Simulation summary

- spinel Lu2FeS4: r²SCAN magnetic moment per atom 0.00 μ_B/atom